First-principles data

r²SCAN predicts that the Ta_Nb defect (site 1 of 2) in a sheet of Nb2Se3 (1 out of 14) has a unit cell dimension a of 3.452 Å and a relative change in area per atom of -0.064 %.

r²SCAN predicts that the Ga_Mg defect in B1 magnesium selenide (1 out of 16) has a unit cell dimension a of 5.478 Å, an average distance from the dopant site to its 6 nearest neighbors of 2.744 Å and a lattice volume change on a per-atom basis of 0.314 %.

r²SCAN gives the Ca_Na defect (site 1 of 2) in monoclinic Na2InRhO4 (P2/m) (1 out of 8) a unit cell dimension a of 5.542 Å, a lattice parameter b of 3.181 Å, a length of lattice vector c of 5.710 Å, an average distance from the dopant site to its 6 nearest neighbors of 2.341 Å and a lattice volume change on a per-atom basis of 1.706 %.

r2SCAN+rVV10 gives orthorhombic ordered W0.75Mo0.25Se1.5Te0.5 (Imm2) a unit cell dimension a of 3.358 Å, a lattice parameter b of 27.11 Å and a length of lattice vector c of 5.806 Å.

r²SCAN gives trigonal Mo2CoNi2Si4 (P-3m1) a unit cell dimension a of 3.776 Å, a length of lattice vector c of 10.07 Å, a mass density of 6.413 g/cm3, an avg. NN distance rNN of 2.339 Å and a minimum interatomic distance of 2.266 Å.

r²SCAN predicts that the N_O defect (site 2 of 3) in monoclinic Ba2Ir3O8 (C2/m) (1 out of 16) has a unit cell dimension a of 11.98 Å, a lattice parameter b of 6.406 Å, a length of lattice vector c of 5.457 Å, an average distance from the dopant site to its 2 nearest neighbors of 1.885 Å and a lattice volume change on a per-atom basis of -0.016 %.

r²SCAN predicts that monoclinic lanthanum orthoantimonate (LaSbO4) (C2/c) has a unit cell dimension a of 7.200 Å, a lattice parameter b of 11.35 Å and a length of lattice vector c of 5.107 Å.

r²SCAN predicts that the Te_As defect (site 5 of 7) in triclinic ordered In0.875Ga0.125P0.125As0.875 (P1) (1 out of 14) has a unit cell dimension a of 4.329 Å, a length of lattice vector c of 14.60 Å, an average distance from the dopant site to its 4 nearest neighbors of 2.842 Å and a lattice volume change on a per-atom basis of 2.389 %.

r²SCAN gives orthorhombic Ti4InN2S (Amm2) a unit cell dimension a of 12.48 Å, a lattice parameter b of 3.130 Å, a length of lattice vector c of 5.429 Å, a mass density of 5.739 g/cm3, an avg. NN distance rNN of 2.258 Å and an avg. distance from S to its 6 NNs of 2.472 Å.

HSE predicts that the Si_O defect in rhombohedral barium metatitanate (R3m) (1 out of 21) has a unit cell dimension a of 5.818 Å, a length of lattice vector c of 7.145 Å, an average distance from the dopant site to its 2 nearest neighbors of 2.428 Å and a lattice volume change on a per-atom basis of 6.729 %.

r²SCAN predicts that WC-type ZrSe (P-6m2) has a unit cell dimension a of 3.580 Å, a length of lattice vector c of 3.625 Å, a mass density of 7.023 g/cm3, an avg. NN distance rNN of 2.749 Å and a minimum interatomic distance of 2.749 Å.

r²SCAN predicts that the F_O defect (4-fold site) in rhombohedral KVS2O8 (R-3) (1 out of 32) has a unit cell dimension a of 4.857 Å, a length of lattice vector c of 23.16 Å, an average distance from the impurity site to its closest neighbour of 1.586 Å and a lattice volume change on a per-atom basis of -0.048 %.

r²SCAN predicts that tetragonal SrCuCrAs2 (I-4m2) has a unit cell dimension a of 4.060 Å and a length of lattice vector c of 12.45 Å.

GGA-PBEsol gives the Ga_Co defect (site 1 of 2) in tetragonal Co4PtNi15 (P4/mmm) (x_Ga = 25%) a unit cell dimension a of 3.509 Å, a length of lattice vector c of 17.50 Å, an average distance from the dopant site to its 12 nearest neighbors of 2.494 Å and a lattice volume change on a per-atom basis of 1.026 %.

r²SCAN predicts that tetragonal Nb4Mo (I4/m) has a unit cell dimension a of 7.346 Å, a length of lattice vector c of 3.240 Å, a mass density of 8.883 g/cm3, an avg. NN distance rNN of 2.786 Å and a minimum interatomic distance of 2.786 Å.

r²SCAN gives monoclinic MgZn5S2Se4 (Cm) a unit cell dimension a of 20.61 Å, a lattice parameter b of 3.971 Å and a length of lattice vector c of 6.516 Å.

r²SCAN predicts that the O_H defect (next to 2 K and 4 Rb) in cubic ordered Rb0.75K0.25H (Pm-3m) (1 out of 16) has a unit cell dimension a of 5.897 Å, an average distance from the dopant site to its 6 nearest neighbors of 2.818 Å and a lattice volume change on a per-atom basis of -1.619 %.

r²SCAN gives RuPt4NiGe4 (Amm2) a unit cell dimension a of 7.400 Å, a lattice parameter b of 3.399 Å and a length of lattice vector c of 12.28 Å.

r²SCAN predicts that Mg3Rh2PdIn3 (P-62m) has a unit cell dimension a of 7.592 Å and a length of lattice vector c of 3.189 Å.

r²SCAN gives the Al_Zn defect in tetragonal PtAu2Zn (P4mm) (1 out of 8) a unit cell dimension a of 2.884 Å, a length of lattice vector c of 7.659 Å, an average distance from the dopant site to its 12 nearest neighbors of 2.746 Å and a lattice volume change on a per-atom basis of 0.152 %.

r²SCAN predicts that hexagonal Zr3CuAl3Ge2 (P-62m) has a unit cell dimension a of 6.803 Å and a length of lattice vector c of 3.825 Å.

r²SCAN gives the Ge_In defect (next to 3 As and 1 Sb) in trigonal ordered In0.25Al0.75As0.125Sb0.875 (P3m1) (1 out of 6) a unit cell dimension a of 4.377 Å, a length of lattice vector c of 28.80 Å, an average distance from the dopant site to its 4 nearest neighbors of 2.648 Å and a lattice volume change on a per-atom basis of -0.385 %.

r²SCAN predicts that the As_O defect in hexagonal lanthanum yttriate (LaYO3) (P-6m2) (1 out of 18) has a unit cell dimension a of 6.367 Å, a length of lattice vector c of 3.187 Å, an average distance from the dopant site to its 4 nearest neighbors of 2.824 Å and a lattice volume change on a per-atom basis of 6.561 %.

r²SCAN predicts that Ir5In2Sn5 (I4mm) has a unit cell dimension a of 8.596 Å and a length of lattice vector c of 6.467 Å.

r²SCAN predicts that Mo substituting for Si in Ta2Si (I4/mcm) (1 in 8) has a unit cell dimension a of 6.212 Å, a length of lattice vector c of 5.077 Å, an average distance from the dopant site to its 10 nearest neighbors of 2.649 Å and a lattice volume change on a per-atom basis of 1.970 %.

r²SCAN gives the Si_N defect (3-fold site) in orthorhombic SrN6 (Fddd) (1 out of 36) a unit cell dimension a of 6.192 Å, a lattice parameter b of 11.53 Å, a length of lattice vector c of 12.04 Å, an average distance from the impurity site to its closest neighbour of 1.648 Å and a lattice volume change on a per-atom basis of 2.887 %.

GGA-PBEsol gives the I_Te defect (next to 3 Ge and 3 Te) in rhombohedral GST-124 (GeSb2Te4) (R-3m) (1 out of 16) a unit cell dimension a of 4.277 Å, a length of lattice vector c of 38.78 Å, an average distance from the dopant site to its 6 nearest neighbors of 3.251 Å and a lattice volume change on a per-atom basis of 1.346 %.

r²SCAN predicts that the Re_Ta defect in trirutile Ta2VO6 (1 out of 8) (remark: not the ground state) has a unit cell dimension a of 4.762 Å, a length of lattice vector c of 9.033 Å and a lattice volume change on a per-atom basis of -1.259 %.

r²SCAN predicts that the Nb_Ta defect in orthorhombic TiTa2B4 (Immm) (1 out of 10) has a unit cell dimension a of 3.100 Å, a lattice parameter b of 3.270 Å, a length of lattice vector c of 13.94 Å, an average distance from the dopant site to its 7 nearest neighbors of 2.405 Å and a lattice volume change on a per-atom basis of 0.102 %.

r2SCAN+D3(BJ) predicts that the Te_I defect (site 3 of 3) in orthorhombic ordered TiBr0.5I2.5 (Amm2) (1 out of 20) has a unit cell dimension a of 6.532 Å, a lattice parameter b of 12.37 Å, a length of lattice vector c of 7.005 Å, an average distance from the dopant site to its 2 nearest neighbors of 2.623 Å and a lattice volume change on a per-atom basis of -0.956 %.

GGA-PBEsol gives the Cu_Fe defect in tetragonal MnFe2Pt (I4/mmm) (1 out of 18) (remark: not the ground state) a unit cell dimension a of 3.593 Å, a length of lattice vector c of 7.906 Å, an average distance from the dopant site to its 12 nearest neighbors of 2.621 Å and a lattice volume change on a per-atom basis of -0.017 %.

r²SCAN predicts that the Cl_Br defect (next to 2 K, 3 Rb and 1 Tl) in monoclinic Rb2KTlBr4 (P2/m) (1 out of 16) has a unit cell dimension a of 8.277 Å, a lattice parameter b of 4.786 Å, a length of lattice vector c of 8.303 Å, an average distance from the dopant site to its 6 nearest neighbors of 3.316 Å and a lattice volume change on a per-atom basis of -0.763 %.